First-principles data

crystal  space group  system  method  remark  result
a single Ru adatom on Cu(100) with Mn in a quarter of its top layer  -  -  PBEsol  functionals disagree on its spin; the added element's arrangement is assumed  d_min(adatom–Cu) at the saddle point of the lowest-energy hopping path 2.28 Å; hTS of the easiest hop (zero at the clean surface's outermost atom) 1.46 Å; q_Bader at the saddle point of the easiest hop -0.26 e; adatom spin moment magnitude (Hirshfeld) at the lowest-barrier hopping saddle point 1.24 μ_B
β-SiC  -  vacant Si site, 3C polytype, charge +1, spin 1/2, about C2v symmetry, nucleus: Si with 4 C at 1.86 to 1.90 Å, 3.72 Å from the atom with the most spin, mean of 4 alike  DD-PBE0 on HSE06 geometries  a lower, rearranged state exists; the state is in doubt; may be spin-contaminated  Voronoi spin population of the atom -0.004 electrons
Me-amd* + SiH* formation from SiHN(C(CH3)(NCH3))(CH3)* on a (10-15)-oriented Ru surface  -  Me-amd: N,N'-dimethylacetamidinate  r²SCAN+rVV10//rev-vdW-DF2  the same calculation in rev-vdW-DF2 missed its lab check; a lower path, on which other bonds change too, may exist  barrier height from the adsorbed reactant to the transition state 1.01 eV
TaN  P-62m  F trapped at a vacancy of Ta, the lowest of the inequivalent Ta sites  r²SCAN  not checked against measurements  log₁₀(N_vac/N_host) for a trapped F fraction of 0.5 at T = 100 °C -26.6; log₁₀(N_vac/N_host) for a trapped F fraction of 0.5 at T = 400 °C -15.1; log₁₀(N_vac/N_host) for a trapped F fraction of 0.5 at T = 800 °C -9.8
amorphous InGaZnO_x (In/Ga/Zn molar ratio 5/1/6)  -  O atom (bonded to 1 In and 3 Zn; 3.99 Å from the defect) at interstitial H (charge -1; as a hydroxyl; nearest metals Zn at 2.5 Å, In at 2.6 Å, In at 2.6 Å, Ga at 2.7 Å and Zn at 2.9 Å)  LAK on r²SCAN geometries  such values missed their lab check; a learned potential made the glass; it may ionize in a larger cell; metals trap two of the electrons, and in HSE06 such forms are almost never as stable as charge +1  C_Q(¹⁷O) -1.95 MHz
rutile SnO2  P42/mnm  N on O's site, charge +3, spin 1, about C1 symmetry, nucleus: Sn with 6 O at 1.96 to 2.30 Å, 3.15 Å from the atom with the most spin  HSE06  this charge is never the stable one; the isotropic part lacks core polarization  principal ¹¹⁹Sn hyperfine coupling constant of smallest magnitude -29.3 MHz; principal ¹¹⁹Sn hyperfine coupling constant of intermediate magnitude -30.6 MHz; largest-magnitude principal value of the ¹¹⁹Sn hyperfine tensor -50.9 MHz
Pt  Fm-3m  (111) cleavage through a layer of substitutional Si on Pt sites, 1 Si per 4 primitive in-plane unit cells (planar density 3.72 × 10¹⁴ cm⁻²), electrically neutral cell, cleaved between layers initially 2.27 Å apart, Si on the relaxed fracture surface  r²SCAN  a lower, probably false magnetic state was set aside  Bader charge on Si 1.50 e; shortest silicon-platinum distance 2.389 Å; height h_Si above the highest host surface atom -0.26 Å
TiO2 glass  -  reaction Ti-O + H2 → Ti-H + H-O of one molecule with one Ti-O bond, at one 1.82 Å bond picked for a low product, with the attacked Ti bonded to 5 O, and the leaving O to 2 Ti at an angle of 146° to the bond, at the transition state  r²SCAN+rVV10  a learned potential made the glass; other bonds change too; reducing the cations instead may be far more favourable; the attacked bond doesn't fully break  imaginary normal-mode frequency with the remainder of the glass matrix immobilized 716 cm-1; d(Ti–O) between the attacked and leaving atoms 2.00 Å; internuclear distance r between the target titanium and the molecule's hydrogen atom that attacks it 1.90 Å; distance between the molecule's attacking and transferred hydrogen atoms 0.97 Å; r(leaving O···transferred H) 1.25 Å
Ca/h-BN (one Ca atom, pristine unsupported monolayer)  -  -  HSE06+rVV10 on r²SCAN+rVV10 geometries  the same calculation in r2SCAN+rVV10 missed its lab check  E_bind at the most favourable binding site, free-atom reference, positive when bound 0.22 eV; ETS (through-sheet penetration, free atom = 0) 8.11 eV
the reaction 3 MoO2Br2(g) + 10 SiCl4(g) + 20 H2(g) → Mo3Si(s) + 3 SiBr2(g) + 6 SiO(g) + 40 HCl(g)  -  -  ωB97M(2) with measured sublimation enthalpies and rev-vdW-DF2's formation energy of the solid  the same calculation in ωB97M-V missed its lab check  ΔH_298K for the reaction 37.12 eV
bare Ge(100), with buckled dimers (p(2×2))  -  surface Ge atom (bonded to 3 Ge, and to Si of the adsorbate; 0.4 Å below the adsorbate-free surface's top heavy atom) beside reacted trisilylamine (split into H8NSi3 (on Ge) and H (on Ge)), coverage 0.78 per nm²  HSE06 ΔSCF on r²SCAN+rVV10 geometries  its lab check passed, but had no case like this; a 3p hole stands in for the 3d one; other products may be lower  Ge 3d5/2 core-level binding energy (CLBE, from the surface's pre-adsorption vacuum level, aligned to one measured peak) 33.95 eV; Ge 3d5/2 relative binding energy (substrate line set to zero) 0.12 eV
(110)-oriented θ-CuAl2 (Al-terminated)–F–θ-CuAl2 (Al2-terminated) sandwich with 11.5 interlayer atoms per nm²  -  written bottom/top, parallel close-packed rows  PBEsol  the same calculation in r2SCAN missed its lab check; an idealized interface; the parted faces rebuild; a lower structure may exist  separation energy per unit area at the weakest plane 0.67 J/m2
(0001) facet of a graphite crystal  -  one impact of a neutral 48 eV Ar atom, incident along the normal, aimed at a point 0.1 Å from the highest C atom, on a line that passes 0.10 Å from C at the top and 1.36 Å from C at the top, slab at 0 K, depths below the host's highest atom, negative above it  r²SCAN molecular dynamics  one trajectory, not a mean  kinetic energy of the target slab 39.2 fs into the simulation 17.07 eV; kinetic energy of the target slab 75 fs into the simulation 16.16 eV; kinetic energy of the target slab 88.9 fs into the simulation 19.05 eV; kinetic energy of the target slab 102.8 fs into the simulation 16.76 eV; kinetic energy of the target slab 128.6 fs into the simulation 17.81 eV; kinetic energy of the target slab 140.9 fs into the simulation 22.79 eV
amorphous InGaZnO_x (In/Ga/Zn molar ratio 4/1/1)  -  13 O atoms (those within 4 Å of the defect) at an O vacancy (charge 0; the missing O was bonded to 3 In and 1 Zn; nearest metals In at 1.9 Å, In at 2.0 Å, In at 2.4 Å, Zn at 2.7 Å and Ga at 3.6 Å)  r²SCAN  not checked against measurements; a learned potential made the glass; it may ionize in a larger cell  average O 1s XPS binding-energy shift (initial-state approximation, referenced to the same atoms without the defect) 0.05 eV
CCHOH(ads) on Ir(111)  -  -  RPBE//rev-vdW-DF2  the same calculation in rev-vdW-DF2 missed its lab check  ΔE_form with CH4, H2O and H2 gases as the energy reference 2.83 eV
HfZrO4  Pc  Al on Hf's site next to interstitial H, polar orthorhombic phase, Hf and Zr in alternate (001) planes, charge -2  r²SCAN  -  Bader effective charge of an individual O atom at a distance of 3.4 Å from the defect center -1.40 e; Bader effective charge of an individual O atom at a distance of 3.6 Å from the defect center -1.34 e; Bader effective charge of an individual Hf atom at a distance of 3.7 Å from the defect center 2.61 e; Bader effective charge of an individual O atom at a distance of 3.8 Å from the defect center -1.32 e; Bader effective charge of an individual O atom at a distance of 4.9 Å from the defect center -1.30 e
product complex of the gas-phase protolysis Cu(Me-amd) + HCOOH → Cu(HCOO) + HMe-amd  -  singlet; HMe-amd: N,N'-dimethylacetamidine, Me-amd: N,N'-dimethylacetamidinate  ωB97M-V//ωB97X-D3(BJ)  not checked against measurements  H(298 K) − ΣH(free reactants, 298 K) -237.2 kJ mol⁻¹
the product complex of the gas-phase ligand exchange Ga(C2H5)3 + Si2H6 → GaH(C2H5)2 + CH3CH2SiH2SiH3  -  singlet  ωB97X-D3(BJ)  -  ΔS(298 K, 1 bar) relative to separated reactants -162.3 J/(mol K); length of the additional Ga-H bond between the two reactants 2.04 Å; bond order (Mayer) of the additional Ga···H bonding interaction between the reactants 0.15; net charge of the first reactant fragment from Hirshfeld population analysis 0.02 e
pristine m-WO3(001)  -  ordered monolayer of the thiol C11H24OS (R-SH → RS* + H*, R = 11-hydroxyundecyl, H* on a surface anion)  r²SCAN+rVV10 on rev-vdW-DF2 geometries  not checked against measurements; a small difference, which magnifies errors; at one density or more, protons moved, so the layer isn't quite the equation's product  reaction energy per additional molecule as coverage goes from 1.84 to 3.69 nm⁻² (negative if favourable) -2.2 eV
interstitial O in amorphous In-Ga oxide (In:Ga = 1:1)  -  at a site where it rests at charge 0 as a peroxide ion, with O bonded to Ga at 1.90 Å, In at 2.43 Å, and O bonded to In at 2.12 Å, In at 2.14 Å  HSE06  a learned potential made the glass; not checked against measurements, and a related check on crystals missed; a single hole may be bound too weakly; one site in one model  charge-state transition level (0/−) under the CBM 0.36 eV; charge-state transition level (−/2−) under the CBM 1.10 eV; acceptor ionization energy (0/−) 2.19 eV; charge-state transition level (−/2−) referenced to the VBM 1.46 eV
reaction Rh(acac)* → Rh* + acac* on Al/Rh-terminated RhAl(110)  -  acac: acetylacetonate  rev-vdW-DF2  this method puts whole depositions too far uphill  ΔE_rxn (species adsorbed separately) 0.26 eV
neutral Ar atom interacting with a neutral Hf atom in vacuum  -  lowest-lying state found, measured from the free-atom dissociation limit  scalar-relativistic r²SCAN  not checked against measurements; lacks spin-orbit coupling, which matters here  interaction potential at an internuclear distance of 1 Å 140.6 eV; interaction potential at an internuclear distance of 1.1 Å 93.29 eV; interaction potential at an internuclear distance of 1.2 Å 62.35 eV; interaction potential at an internuclear distance of 1.3 Å 42.42 eV; interaction potential at an internuclear distance of 1.4 Å 29.15 eV; interaction potential at an internuclear distance of 1.5 Å 20.12 eV
bare α-Al2O3 (0001) substrate  -  reacted SiMe3(OH) (split into C2H7OSi (on Al and O) and CH3 (on Al)), surface coverage 0.73 nm⁻²  r²SCAN on r²SCAN+rVV10 geometries  other products may be lower  adsorbate-induced vacuum level shift relative to the adsorbate-free surface -0.26 eV
layered hexagonal (held flat) Al0.67Sc0.33N with Ti on 4.17% of the cation sites and C on 4.17% of the anion sites  -  stress-free, one quasi-random Al30Sc16Ti2C2N46 cell  r²SCAN+rVV10  not checked against measurements  unit-cell dimension a 3.439 Å; lattice parameter c 4.302 Å
AlCpI2 adsorbed on Al/Ir-terminated IrAl(110)  -  -  rev-vdW-DF2  some starts fell apart, so it may be short-lived  d_min(Al–Ir), adsorbate Al to surface Ir 2.44 Å; shortest bond from adsorbate Al to surface Al 2.71 Å; d_min(C–Ir), adsorbate C to surface Ir 2.21 Å; d_min(C–Al), adsorbate C to surface Al 2.43 Å; d_min(I–Ir), adsorbate I to surface Ir 2.79 Å; longest C-C bond length in the adsorbate 1.53 Å
a-HfO2 (6.7 OH/nm²)  -  surface Hf atom (bonded to 7 O; 3.3 Å below the surface's top heavy atom; one of 2 alike)  r²SCAN ΔSCF on r²SCAN+rVV10 geometries  its lab check passed, but had no case like this; one small patch, and a learned potential made the glass; its calibration, in a metal, may not carry over; less sure for a transition metal in a compound  Hf 4f7/2 binding energy (referenced to the vacuum level, calibrated to one measured line) 20.74 eV
reaction TiBr4(g) + 7/3 Al(CH3)2Cl(g) + 7/2 H2(g) → TiAl(s) + 4/3 AlBr3(g) + 14/3 CH4(g) + 7/3 HCl(g)  -  -  RPBE//rev-vdW-DF2  this method missed its lab check, putting depositions too far uphill  ΔE_elec of reaction -0.51 eV; Gibbs reaction energy at 200 °C, all gases at 1 bar each -0.55 eV; Gibbs reaction energy at 300 °C, all gases at 1 bar each -0.64 eV; Gibbs reaction energy at 400 °C, all gases at 1 bar each -0.71 eV
Fe in place of Ti paired with a vacancy of O at the head-to-tail 90° domain wall on (101) in tetragonal PbTiO3  -  charge +1, defect at (0.5, 0.5, 0.5) and (0.5, 0.5, 1) of the non-polar parent's cell, one defect per 89 Å² of wall  r²SCAN on r²SCAN+rVV10 geometries  not checked against measurements; the periodic cell distorts the wall's potential step; uncorrected for its images' field, which can attract the wall; a lower bound  overall energy barrier for the domain wall to pass the defect, easier direction 0.156 eV; overall DW propagation barrier across the defect site (harder direction) 0.660 eV
clean Rh(111) surface  -  etch step HF(g) → F (on 3 Rh) + H (on 3 Rh) (HF breaking its H-F bond), periodic surface cell, 0.99 nm² in area  RPBE//r²SCAN+rVV10  not checked against measurements; its electronic state is in doubt; r2SCAN+rVV10's magnetism here may be an artefact  E_ads before reaction (negative = bound) 0.08 eV; reaction energy referenced to the separated reactants 0.18 eV
polar o-ZrO2 (Pca21) with 12.5% Y on the cation sublattice, 3.12% compensating vacancies on the O sublattice and sequential dopant filling of neighboring cation planes normal to the a axis  -  unstrained Zr28Y4O62 supercell  HSE06 on r²SCAN+rVV10 geometries  not checked against measurements; the polar phase is strongly distorted  computed band gap (counting any defect levels) 5.34 eV
gaseous GaH2(NEtMe)  -  name: (ethylmethylamido)dihydridogallium  ωB97M-V//ωB97X-D3(BJ)  -  ΔE_relax (cation, neutral geometry → cation geometry) -0.38 eV
gas-phase reaction Ru(CO)4 → Ru(CO)3 + CO  -  -  a collision-limit estimate on ωB97M-V//PBE0-D3(BJ)  not checked against measurements  log10 of an upper bound on the high-pressure rate constant in s⁻¹ at 200 °C 0.9; log10 of an upper bound on the high-pressure rate constant in s⁻¹ at 300 °C 3.9; log10 of an upper bound on the high-pressure rate constant in s⁻¹ at 400 °C 6.0